Calculations on ordered ZrSSe$_{0.5}$Te$_{0.5}$ (P3m1) with HSE06+D3(BJ) yield a cell volume per atom of 23.6 Å^3/atom.